Task: estimate the r2SCAN+rVV10 result for gallium(II) sulfide (GaS) (space group R-3m, #166).
Answer: shear modulus 23 GPa and Young's modulus 57 GPa